First-principles data

Q: What does r²SCAN+rVV10 give for a 4-atom tantalum cluster supported on hydroxylated α-Al$_{2}$O$_{3}$(0001) bearing 15.3 bridging OH per square nanometre (lowest-energy geometry found, no chemical reaction with the support) (remark: this method missed its lab check; rests on an intact structure that is metastable against reacting with the surface)?
A: The E$_{b}$ = [n E$_{adatom}$/slab − E$_{cluster}$/slab − (n − 1) E$_{slab}$]/n is 3.15 eV, the detachment energy of one atom to an isolated adatom is 5.08 eV, the formation energy per atom relative to the bulk metal is 3.65 eV, the energy released per atom on forming the adsorbed cluster from free gas-phase atoms (positive if exothermic) is 4.65 eV and the fragmentation energy, N → 2 + 2 atoms, both fragments adsorbed is 5.91 eV.

Q: What does HSE06+D3(BJ)//r²SCAN+rVV10 give for a 4-atom Ag cluster on Si(111), with one CH3 on each top Si atom (lowest form found, unreacted with the surface) (remark: the same calculation in r2SCAN+rVV10 missed its lab check)?
A: The E$_{b}$ = [n E$_{adatom}$/slab − E$_{cluster}$/slab − (n − 1) E$_{slab}$]/n is 1.04 eV, the energy released per atom on forming the adsorbed cluster from free gas-phase atoms (positive if exothermic) is 1.28 eV and the fragmentation energy, N → 2 + 2 atoms, both fragments adsorbed is 1.12 eV.

Q: What does RPBE give for a 3-atom Ru cluster on Ir(111) (lowest form found, unreacted with the surface) (remark: the same calculation in r2SCAN+rVV10 missed its lab check; its magnetic state differs between methods)?
A: The E$_{b}$ = [n E$_{adatom}$/slab − E$_{cluster}$/slab − (n − 1) E$_{slab}$]/n is 0.47 eV, the detachment energy of one atom to an isolated adatom is 0.85 eV, the formation energy per atom relative to the bulk metal is 1.20 eV and the energy released per atom on forming the adsorbed cluster from free gas-phase atoms (positive if exothermic) is 4.78 eV.

Q: What does r²SCAN+rVV10 give for a cluster of 3 Ag atoms on TiN(111) where the next N layer is replaced in full by NH (lowest-energy geometry found, no chemical reaction with the support) (remark: this method missed its lab check; an idealized termination)?
A: The E$_{b}$ = [n E$_{adatom}$/slab − E$_{cluster}$/slab − (n − 1) E$_{slab}$]/n is 0.87 eV, the detachment energy of one atom to an isolated adatom is 1.19 eV, the formation energy per atom relative to the bulk metal is 1.63 eV and the energy released per atom on forming the adsorbed cluster from free gas-phase atoms (positive if exothermic) is 1.54 eV.

Task: estimate the rev-vdW-DF2 result for Al3/MoS$_{2}$ monolayer, freestanding, with 1 in 16 top S atoms vacant (lowest-energy geometry found, no chemical reaction with the support) (remark: the same calculation in r2SCAN+rVV10 missed its lab check; each separated part has a vacancy of its own; a much lower form may have been missed; a cluster changed between flat and heaped in this method; the flat form isn't level).
Answer: E$_{b}$ = [n E$_{adatom}$/slab − E$_{cluster}$/slab − (n − 1) E$_{slab}$]/n 0.20 eV and detachment energy of one atom to an isolated adatom 0.05 eV

Q: What does RPBE give for Ru ad-cluster of 4 atoms on Ru(0001) (lowest-energy geometry found, no chemical reaction with the support) (remark: the same calculation in r2SCAN+rVV10 missed its lab check; a larger cell may hold a lower, longer shape)?
A: The E$_{b}$ = [n E$_{adatom}$/slab − E$_{cluster}$/slab − (n − 1) E$_{slab}$]/n is 0.32 eV, the detachment energy of one atom to an isolated adatom is 0.38 eV, the formation energy per atom relative to the bulk metal is 0.87 eV, the energy released per atom on forming the adsorbed cluster from free gas-phase atoms (positive if exothermic) is 5.10 eV and the fragmentation energy, N → 2 + 2 atoms, both fragments adsorbed is 0.86 eV.

Task: estimate the rev-vdW-DF2 result for Ag_3 cluster on the clean GaN(10$\bar{1}$0) surface (lowest-energy geometry found, no chemical reaction with the support) (remark: the same calculation in r2SCAN+rVV10 missed its lab check).
Answer: E$_{b}$ = [n E$_{adatom}$/slab − E$_{cluster}$/slab − (n − 1) E$_{slab}$]/n 0.53 eV, detachment energy of one atom to an isolated adatom 0.58 eV, formation energy per atom relative to the bulk metal 0.78 eV and energy released per atom on forming the adsorbed cluster from free gas-phase atoms (positive if exothermic) 1.99 eV

Q: What does RPBE give for Co2 on θ-TaN(0001) terminated by a full NH layer in place of the next N (lowest-energy geometry found, no chemical reaction with the support) (remark: the same calculation in r2SCAN+rVV10 missed its lab check; rests on an intact structure that is metastable against reacting with the surface; an idealized termination)?
A: The E$_{b}$ = [n E$_{adatom}$/slab − E$_{cluster}$/slab − (n − 1) E$_{slab}$]/n is 0.03 eV, the detachment energy of one atom to an isolated adatom is 0.06 eV, the formation energy per atom relative to the bulk metal is 2.32 eV and the energy released per atom on forming the adsorbed cluster from free gas-phase atoms (positive if exothermic) is 2.03 eV.

Q: What does r²SCAN+rVV10 give for a cluster of 6 cobalt atoms on an octahedrally coordinated (1T) PtSe$_{2}$ monolayer (lowest-energy geometry found, no chemical reaction with the support) (remark: this method missed its lab check; a larger cell may hold a lower, longer shape; rests on an intact structure that is metastable against reacting with the surface)?
A: The E$_{b}$ = [n E$_{adatom}$/slab − E$_{cluster}$/slab − (n − 1) E$_{slab}$]/n is 0.67 eV, the detachment energy of one atom to an isolated adatom is 1.30 eV, the energy released per atom on forming the adsorbed cluster from free gas-phase atoms (positive if exothermic) is 3.03 eV, the fragmentation energy, N → 4 + 2 atoms, both fragments adsorbed is 1.92 eV and the fragmentation energy, N → 3 + 3 atoms, both fragments adsorbed is 1.74 eV.

Q: What does PBEsol give for a 6-atom W cluster on monolayer MoSe2 (lowest form found, unreacted with the surface) (remark: the same calculation in r2SCAN+rVV10 missed its lab check; rests on an intact structure that is metastable against reacting with the surface)?
A: The E$_{b}$ = [n E$_{adatom}$/slab − E$_{cluster}$/slab − (n − 1) E$_{slab}$]/n is 3.95 eV, the detachment energy of one atom to an isolated adatom is 5.71 eV, the fragmentation energy, N → 4 + 2 atoms, both fragments adsorbed is 6.70 eV and the fragmentation energy, N → 3 + 3 atoms, both fragments adsorbed is 7.58 eV.

Q: What does r²SCAN+rVV10 give for Ag 6-atom cluster on α-cristobalite SiO$_{2}$(101) with 4.9 F per square nanometre (lowest-energy geometry found, no chemical reaction with the support) (remark: this method missed its lab check)?
A: The E$_{b}$ = [n E$_{adatom}$/slab − E$_{cluster}$/slab − (n − 1) E$_{slab}$]/n is 1.47 eV, the formation energy per atom relative to the bulk metal is 1.46 eV, the energy released per atom on forming the adsorbed cluster from free gas-phase atoms (positive if exothermic) is 1.71 eV, the fragmentation energy, N → 4 + 2 atoms, both fragments adsorbed is 2.22 eV and the fragmentation energy, N → 3 + 3 atoms, both fragments adsorbed is 3.32 eV.

Task: estimate the PBEsol result for a 2-atom Pd cluster on Ta(110) (lowest form found, unreacted with the surface) (remark: the same calculation in r2SCAN+rVV10 missed its lab check).
Answer: E$_{b}$ = [n E$_{adatom}$/slab − E$_{cluster}$/slab − (n − 1) E$_{slab}$]/n 0.02 eV, detachment energy of one atom to an isolated adatom 0.04 eV, formation energy per atom relative to the bulk metal -0.95 eV and energy released per atom on forming the adsorbed cluster from free gas-phase atoms (positive if exothermic) 5.39 eV